First-principles data

- ordered Zr0.5Ti0.5O2 [Cmmm], uniaxial strain ∥ [010]: +1.5%: DFT-PBEsol distance from titanium to the furthest atom in its first coordination sphere 1.999 angstrom, mean lateral strain ε_lat -0.148 %
- TiGeSi [C2/c], uniaxial strain ∥ [001]: +1%: DFT-PBE distance from titanium to the furthest atom in its first coordination sphere 2.865 angstrom, mean lateral strain ε_lat -0.211 %
- TiHfN [Cmmm], uniaxial strain ∥ [010]: -2.4%: DFT-PBEsol distance from titanium to the furthest atom in its first coordination sphere 2.101 angstrom, mean lateral strain ε_lat 0.565 %
- Ti4CN3 [Cmmm]: DFT (r2SCAN) distance from titanium to the furthest atom in its first coordination sphere 2.155 angstrom
- Pd3Ti2 [Cmcm]: DFT-PBEsol distance from titanium to the furthest atom in its first coordination sphere 3.099 angstrom
- WTiNb2O8 [Cm], uniaxial strain ∥ [001]: -1.5%: DFT (r2SCAN) distance from titanium to the furthest atom in its first coordination sphere 2.272 angstrom, mean lateral strain ε_lat 0.497 %
- HfWTi2O8 [C222]: DFT-PBEsol distance from titanium to the furthest atom in its first coordination sphere 2.037 angstrom
- ordered Hf0.5Ti0.5O2 [C2/m], uniaxial strain ∥ [010]: -3%: DFT-PBEsol distance from titanium to the furthest atom in its first coordination sphere 2.125 angstrom, mean lateral strain ε_lat 1.009 %
- TiHf2N3 [Immm]: DFT-PBEsol distance from titanium to the furthest atom in its first coordination sphere 2.206 angstrom
- Ti3Mn3InSb [Amm2], +2.4% biaxial strain in the (001) plane: DFT-PBEsol (remark: doubtful) distance from titanium to the furthest atom in its first coordination sphere 3.170 angstrom, out-of-plane strain ε⊥ for the (001) orientation -1.596 %
- C49 TiSi2, uniaxial strain ∥ [010]: -2%: DFT-PBE distance from titanium to the furthest atom in its first coordination sphere 2.801 angstrom, mean lateral strain ε_lat 0.335 %
- VTiNb2O8 [Cm], uniaxial strain ∥ [001]: -0.75%: DFT (LDA) distance from titanium to the furthest atom in its first coordination sphere 2.273 angstrom, mean lateral strain ε_lat 0.249 %
- Al9Nb2TaTi4 [Pmmm]: DFT (LDA) distance from titanium to the furthest atom in its first coordination sphere 2.820 angstrom
- Ru3WTi2 [Cmmm], uniaxial strain ∥ [100]: -1%: DFT-PBE distance from titanium to the furthest atom in its first coordination sphere 2.675 angstrom, mean lateral strain ε_lat 0.361 %
- PbTiBa2O6 [Amm2]: DFT-PBEsol distance from titanium to the furthest atom in its first coordination sphere 1.918 angstrom
- Al6NbTi [C2/m], (100) in-plane biaxial strain of +2%: DFT (LDA) distance from titanium to the furthest atom in its first coordination sphere 2.877 angstrom, out-of-plane strain ε⊥ for the (100) orientation -0.791 %
- Ti2HfN3 [C2/m], (001) in-plane biaxial strain of +3%: DFT-PBEsol distance from titanium to the furthest atom in its first coordination sphere 2.327 angstrom, out-of-plane strain ε⊥ for the (001) orientation -1.857 %
- Ti2GaTlS6 [Pmm2]: DFT-PBEsol distance from titanium to the furthest atom in its first coordination sphere 2.575 angstrom
- Ti2LaNaO6 [Amm2]: DFT-PBE distance from titanium to the furthest atom in its first coordination sphere 2.042 angstrom
- TiWSi4 [Amm2]: DFT-PBE distance from titanium to the furthest atom in its first coordination sphere 2.709 angstrom
- TiSnBa2O6 [Amm2]: DFT-PBEsol distance from titanium to the furthest atom in its first coordination sphere 1.951 angstrom
- TiSi [Cmmm], uniaxial strain ∥ [001]: -2.4%: DFT-PBE distance from titanium to the furthest atom in its first coordination sphere 2.833 angstrom, mean lateral strain ε_lat 0.982 %
- VTi2HfO8 [P2], (010) in-plane biaxial strain of -0.8%: DFT-PBEsol distance from titanium to the furthest atom in its first coordination sphere 2.119 angstrom, out-of-plane strain ε⊥ for the (010) orientation 0.863 %
- HfTi2C3 [C2/m], -2% uniaxial strain along [100]: DFT-PBE distance from titanium to the furthest atom in its first coordination sphere 2.247 angstrom, mean lateral strain ε_lat 0.469 %
- NbTiHf2N4 [Pmn21], (001) in-plane biaxial strain of +2%: DFT-PBE distance from titanium to the furthest atom in its first coordination sphere 2.281 angstrom, out-of-plane strain ε⊥ for the (001) orientation -1.057 %
- Ti2ZrN3 [P2/m], uniaxial strain ∥ [010]: -2.4%: DFT-PBEsol distance from titanium to the furthest atom in its first coordination sphere 2.210 angstrom, mean lateral strain ε_lat 0.624 %
- TiVO4 [Cmmm], -3% uniaxial strain along [010]: DFT-PBE distance from titanium to the furthest atom in its first coordination sphere 1.960 angstrom, mean lateral strain ε_lat 0.485 %
- TaNb2TiC4 [P2/m], (100) in-plane biaxial strain of +2.4%: DFT-PBE distance from titanium to the furthest atom in its first coordination sphere 2.232 angstrom, out-of-plane strain ε⊥ for the (100) orientation -1.572 %
- MoTi3N2 [Imm2]: DFT (r2SCAN) distance from titanium to the furthest atom in its first coordination sphere 2.091 angstrom
- TiKOTe [Pmm2]: DFT-PBE distance from titanium to the furthest atom in its first coordination sphere 1.935 angstrom
- Ti2CuAl3 [Cm], -1.5% biaxial strain in the (010) plane: DFT (r2SCAN) distance from titanium to the furthest atom in its first coordination sphere 2.919 angstrom, out-of-plane strain ε⊥ for the (010) orientation 1.468 %
- TiWO4 [Pmn21]: DFT (r2SCAN) distance from titanium to the furthest atom in its first coordination sphere 2.052 angstrom